DFT results

Mo<sub>5</sub>Si<sub>3</sub> (No. 140), vacancy-mediated Mo self-diffusion jump, 3.02 Å jump with fractional vector 0.28, 0.08, 0.25, from the 16k Mo site to the 4b Mo site / LAK + a wind-force scattering model (remark: the same calculation in r2SCAN missed its lab check; the calculated sign isn't robust; its sign is often wrong in transition metals) / electron-wind coefficient K, the wind's effective charge times the resistivity (negative if pushed along the electron flow) (current along the jump): 80 μΩ cm
Cl adsorbed on clean Mo(110), coverage 4.8 nm⁻², reaction Cl(g) → Cl(surface), 0.84 nm² cell / r²SCAN+rVV10 (remark: this method missed its lab check) / mean reaction energy (from zero up to this coverage): -4.58 eV
Co substituting for Cu at the (112)[1-10] symmetric tilt grain boundary in θ-CuAl2, 1.21 solute atoms per nm² / r²SCAN (remark: not checked against measurements; may include another fault beside the boundary; a lower structure may exist) / segregation energy from the same sort of site in bulk CuAl2 (negative if bound) (most stable site): -0.54 eV
TiF<sub>4</sub> adsorbate on a bare m-ZrO<sub>2</sub>(-111) slab, coverage 0.75 per nm², intact / r²SCAN+rVV10 / deformation energy of the surface: 2.77 eV / deformation energy of the adsorbate: 3.15 eV / interaction energy of the deformed adsorbate and surface: -8.89 eV / nonlocal dispersion term of the adsorption energy: -0.42 eV / zero-point energy change on adsorption: 0.05 eV / highest harmonic wavenumber of the adsorbate: 748 cm-1
the product complex of the gas-phase ligand exchange IrCl3 + BH3 → IrHCl2 + BH2Cl, triplet / ωB97X-D3(BJ) / Ir-Cl distance (bond that the reaction breaks): 2.66 Å / Ir-Cl Mayer bond order (bond that the reaction breaks): 0.22 / B-H distance (bond that the reaction breaks): 3.48 Å / B-H Mayer bond order (bond that the reaction breaks): 0.00 / Ir-H distance (bond that the reaction forms): 1.55 Å / Ir-H Mayer bond order (bond that the reaction forms): 0.96
amorphous InGaZnO<sub>4</sub> generated with a cooling rate of 3 K/ps, In atom (bonded to 6 O; 3.59 Å from the defect) at an O vacancy (charge +2; the missing O was bonded to 1 In, 1 Ga and 1 Zn; nearest metals Zn at 2.2 Å, Ga at 2.5 Å, In at 2.7 Å, Ga at 3.2 Å and In at 3.4 Å) / LAK on r²SCAN geometries (remark: such values missed their lab check, which had only other elements; a learned potential made the glass) / quadrupole coupling C_Q of ¹¹⁵In: 161 MHz
free-standing (11-20) film of 5 cation layers cut from hexagonal (P-3m1) La2O3, indexed on a 3.9 × 3.9 × 6.1 Å cell, bare / PBEsol on r²SCAN+rVV10 geometries (remark: not checked against measurements) / surface energy (mean of both faces): 1.1 J/m² / energy relative to the bulk hexagonal (P-3m1) phase: 553.5 meV per cation / magnitude of the difference between its faces' vacuum levels: 0.00 eV
β-Si3N4(0001) with 6.0 NH2 and 6.0 NH per nm², etch step (*N)Si(OH)3 + HCOOH(g) → *NH + Si(OCHO)(OH)3(g) (HCOOH breaking the last Si-N back bond; once the site has reacted with 2 H2O), 1.50 nm² cell / transition-state theory on RPBE//r²SCAN+rVV10 (remark: r2SCAN+rVV10 missed its lab check on barriers) / log10 of the rate of crossing the barrier in s⁻¹ (from the gas at 1 Torr, per free site, 250 °C): -13.6 / log10 of the rate of crossing the barrier in s⁻¹ (from the gas at 1 Torr, per free site, 600 °C): -8.1 / log10 of the rate constant of crossing the barrier in s⁻¹ (from the adsorbed state, 25 °C): -17.8 / log10 of the rate constant of crossing the barrier in s⁻¹ (from the adsorbed state, 250 °C): -5.0 / log10 of the rate constant of crossing the barrier in s⁻¹ (from the adsorbed state, 600 °C): 1.9
a-InGaO (In:Ga = 2:1), O atom (bonded to 3 In and 1 Ga; 3.02 Å from the defect) at an O vacancy holding two H (charge 0; as two H on metals; the missing O was bonded to 4 In; nearest metals In at 2.1 Å, In at 2.2 Å, In at 2.6 Å, In at 2.6 Å and In at 3.5 Å) / r²SCAN (remark: such values missed their lab check; a learned potential made the glass) / quadrupole coupling C_Q of ¹⁷O: -3.96 MHz / field-gradient asymmetry η: 0.56
the reaction TiCl2* → TiCl* + Cl* on N/Ti-terminated TiN(100) / RPBE//rev-vdW-DF2 (remark: this method puts whole depositions too far uphill) / reaction energy (each species adsorbed separately): 1.32 eV
unimolecular decomposition of the free IrO<sub>2</sub> cation to O + IrO⁺ / ωB97M-V//ωB97X-D3(BJ) (remark: not checked against measurements; unsure, as CCSD(T) disagrees; includes a large, rough spin-orbit shift) / dissociation energy at 0 K: 3.96 eV
bare Ru(0001), inhibitor layer of diethyl disulfide (bound by Et2S2 → 2 C2H5S*), 1.57 nm² cell / r²SCAN+rVV10 (remark: this method missed its lab check on layers' densities and losses) / saturation coverage (until sites run out or further molecules gain over 2.2 eV less than the first): 2.5 molecules per nm²